{"formula": "amorphous gallium-zinc oxide (5:1 Ga:Zn)", "case": "O atom (bonded to 3 Ga; 3.22 Å from the defect) at an O vacancy (charge +2; the missing O was bonded to 3 Ga; nearest metals Ga at 2.0 Å, Ga at 2.1 Å, Ga at 2.7 Å, Ga at 2.9 Å and Ga at 3.3 Å)", "xc": "r2SCAN meta-GGA", "remark": "not checked against measurements; a learned potential made the glass; includes a lasting rearrangement of the glass; without the cell's charged background, about 0.2 eV higher per unit of positive charge; with the core hole its sign may differ", "initial-state O 1s binding-energy shift (relative to its element's mean in the defect-free film) [eV]": 0.56, "initial-state O 1s binding-energy shift (relative to the same atom without the defect) [eV]": -0.10}
{"formula": "α-cristobalite SiO2(101) surface with 4.9 single silanol groups per nm²", "case": "surface O atom (bonded to H and Si, and to Zr of the adsorbate; level with the adsorbate-free surface's top heavy atom) beside the adsorbed product of the step O-Zr(NEtMe)3* + NH3 → O-Zr(NH2)(NEtMe)2* + HNEtMe (earlier: Zr(NEtMe)4 binds at O-H and loses NEtMe as HNEtMe), adsorption density 0.61 nm⁻²", "xc": "PBEsol ΔSCF on r²SCAN+rVV10 geometries", "remark": "its lab check passed, but had no case like this; the product may have lower forms", "core-level O 1s binding energy (from the vacuum level of the adsorbate-free surface, calibrated to one measured line) [eV]": 538.86, "core-level O 1s binding-energy shift (relative to the substrate's own line) [eV]": 0.92}
{"formula": "Pca2_1 Hf0.5Zr0.5O2(111) ferroelectric capacitor with Ir(111) electrodes under short-circuit boundary conditions", "case": "6 cation planes thick, ordered alloy, fcc Ir strained to fit the film, abrupt single-domain model, polarization counted from cubic fluorite, with 1/2 N added for each outermost cation at its top interface, polarized toward the top interface", "xc": "PBEsol with a finer k-mesh on r²SCAN+rVV10 geometries", "remark": "not checked against measurements; includes any change in the interface's reconstruction", "energy change from the stoichiometric interface (relative to N2 at 0 K, uncorrected) [eV per N added]": 0.11}
{"formula": "alpha-gallium nitride", "case": "Ge–Cd complex (Ge_Ga–Cd_Ga), charge 0, atom: N with 1 Ge at 1.83 Å, 2 Ga at 1.93 to 1.94 Å and 1 Cd at 2.22 Å, 1.8 Å from the defect", "xc": "r²SCAN ΔSCF", "remark": "such values missed their lab check", "core-level N 1s binding-energy shift (relative to the perfect crystal) [eV]": -0.01, "initial-state part of the N 1s shift (relative to the perfect crystal) [eV]": 0.01, "final-state (screening) part of the N 1s shift (relative to the perfect crystal) [eV]": -0.02}
{"formula": "HfSiO4 (hafnium silicate)", "sg": "I4_1/amd, No. 141", "case": "P–B complex (P_Si–B_Si), q = -1, S = 1/2, approximately C1 symmetry", "xc": "HSE06 hybrid DFT", "remark": "this charge is never the stable one", "net spin on all the B atoms [electrons]": 0.00, "net spin on all the Hf atoms [electrons]": 0.04, "net spin on all the O atoms [electrons]": 0.47, "net spin on all the P atoms [electrons]": 0.48, "net spin on all the Si atoms [electrons]": 0.01}
{"formula": "reaction Ru(C6H6)(chd)(g) + AlH(CH3)2(g) → RuAl(s) + 2 C6H6(g) + 1/2 H2(g) + 2 CH4(g)", "case": "chd: 1,3-cyclohexadiene", "xc": "ωB97M(2) with measured sublimation enthalpies and rev-vdW-DF2's formation energy of the solid", "remark": "the same calculation in ωB97M-V missed its lab check", "reaction enthalpy at 298 K [eV]": -3.29}
{"formula": "the reactant complex of the gas-phase ligand exchange Cu(acac)2 + BCl3 → Cu(acac)Cl + BCl2OC(CH3)(CHC(CH3)(O))", "case": "doublet; acac: acetylacetonate", "xc": "r²SCAN-D4//ωB97X-D3(BJ)", "remark": "not checked against measurements", "enthalpy at 298 K relative to the separated reactants [kJ/mol]": -59.3}
{"formula": "a-InGaZnO (In:Ga:Zn = 1:4:1)", "case": "O atom (neighbours Ga at 1.93 Å (which has 5 O), In at 2.11 Å (6 O), In at 2.27 Å (6 O)), quenched, defect-free, sample ID 2, 1 eV broadening applied, energy calibrant: measured ZnO peak", "xc": "r²SCAN with a full core hole", "remark": "such values missed their lab check; a learned potential made the glass", "onset of the O K-edge absorption (where the cross-section reaches 0.25 Mb) [eV]": 531.22, "centroid of the O K-edge absorption (over 528 to 548 eV) [eV]": 538.51, "peak energy of the O K-edge absorption (1st of 5 peaks) [eV]": 532.8, "peak energy of the O K-edge absorption (2nd of 5 peaks) [eV]": 534.1, "peak energy of the O K-edge absorption (3rd of 5 peaks) [eV]": 538.7, "peak energy of the O K-edge absorption (4th of 5 peaks) [eV]": 543.1}
{"formula": "ZrO2 (zirconia)", "sg": "Pca2_1, No. 29", "case": "Ce on the Zr site", "xc": "r2SCAN meta-GGA", "remark": "this charge state isn't settled", "Bader charge of the Ce atom (defect charge +2) [e]": 2.41}
{"formula": "CH3CH(CH3)NCHCH3 on Al-terminated NiAl(100)", "xc": "detailed balance with unit sticking on rev-vdW-DF2", "remark": "this method missed its lab check on binding energies", "log10 of the desorption rate constant in s⁻¹ (200 °C)": -6.6, "log10 of the desorption rate constant in s⁻¹ (300 °C)": -2.2, "log10 of the desorption rate constant in s⁻¹ (400 °C)": 0.8}
{"formula": "hexagonal lanthanum oxide", "sg": "P-3m1, No. 164", "case": "Si–N complex (Si_La–N_O), charge +1, spin 1/2, on the O site with 6 La at a mean 2.73 Å, about Cs symmetry, nucleus: La with 6 O at 2.35 to 2.88 Å and 1 N at 2.75 Å, 2.75 Å from the atom with the most spin, mean of 2 alike", "xc": "HSE06 hybrid DFT", "remark": "this charge is never the stable one", "net spin on the atom (in its Voronoi cell) [electrons]": -0.003, "net d spin on the atom (in its PAW sphere) [electrons]": -0.002}
{"formula": "cation-anion co-doped m-Hf0.5Zr0.5O2 (P21/c), Sc on 3.12% of cation sites, F on 1.56% of anion sites", "case": "zero stress, one Zr16Hf15ScO63F special quasirandom structure (SQS)", "xc": "DFT (PBEsol)", "mean static permittivity (at fixed strain)": 19.2, "lowest principal static permittivity (at fixed strain)": 15.8, "middle principal static permittivity (at fixed strain)": 20.0, "highest principal static permittivity (at fixed strain)": 21.8}